DFT results

GW (G0W0@r2SCAN) gives Si at the C position in cadmium(II) oxalate (space group P2_1/c) (25% Si doping) a calculated widest DOS gap near the Fermi level EF of 5.196 eV and a calculated electronic gap between occupied and empty levels of 5.196 eV.

r2SCAN+D3(BJ) predicts that a 2D form of ZrSSe (space group P2/m) (1 ML) has a valence band maximum below the vacuum level of 6.21 eV.

PBEsol gives Cu2Al3 (space group P-3m1) a density of states N(E) averaged over approximately EF ± 0.4 eV of 0.270 states/eV per atom.

r2SCAN-L gives the (100) surface of Ti2Al5 (space group C2/m) (17.0 Å film) (remark: doubtful: it includes the strain energy of another functional's geometry) a surface energy per unit area of 1.86 J/m2.

r2SCAN+SOC predicts that the (11-20) surface of Y2AuCuSi2 (space group P-6m2) (6.3 Å thick film) has a density of states N(E) averaged over approximately EF ± 0.2 eV of 0.629 states/eV per atom.

HSE06 gives Sc2MnRh3 (space group Cmmm) (remark: doubtful: it includes the strain energy of another functional's geometry) a formation energy of -1.07 eV/atom.

LDA predicts that the (10-10) surface of ScNi2Sb (space group P6_3/mmc) (10.9 Å thick film) (remark: doubtful: it includes the strain energy of another functional's geometry) has a surface energy per unit area of 2.03 J/m2.

r2SCAN gives Hf2PdSi2 (space group Immm) a calculated Eg of 0.00 eV.

HSE06 predicts that Ga at the Zn position in BaZnSn (space group P6_3/mmc) (1-in-8 replacement) has a ΔE_sub of 0.06 eV.

PBEsol gives vanadium at the Ti position in TiW2 (space group Fd-3m) (1-in-8 replacement) a density of states N(E) averaged over approximately EF ± 0.4 eV of 0.558 states/eV per atom.

r2SCAN gives the (110) surface of ErAg2In (space group Fm-3m) (7.3 Å thick film) a density of states N(E) averaged over approximately EF ± 0.2 eV of 1.124 states/eV per atom, a degree of spin polarisation around EF of -54.17 % and a maximum local spin moment of 2.782 μ_B.

PBEsol gives SrHf14Si9 (space group P1) (two widely spaced dopants) (remark: doubtful: the reference from which the result counts may be unsound) a pair interaction energy E_int (negative values indicate attraction) of 1.058 eV.

r2SCAN predicts that ordered Hf1.5Zr1.5GaO (space group Cm) has a formation energy of -1.44 eV/atom.

vdW-DF predicts that SrY4Se5 (space group R-3m) has a density of states N(E) averaged over approximately EF ± 0.4 eV of 0.414 states/eV per atom.

HSE06 gives Al6P3As2Sb (space group Cm) a calculated widest DOS gap near the Fermi level EF of 1.449 eV and a calculated electronic gap between occupied and empty levels of 1.449 eV.

EAM (force field) predicts that Co5Cu2 (space group P3m1) has an elastic tensor component C44 of 54.53 GPa and a Poisson's ratio (Voigt–Reuss–Hill average) of 0.327.